| compound | space group | method | formation energy from the elements [eV per atom] |
|---|---|---|---|
| AgAuSb2Te4 | C2/c | r2SCAN meta-GGA | -0.11 |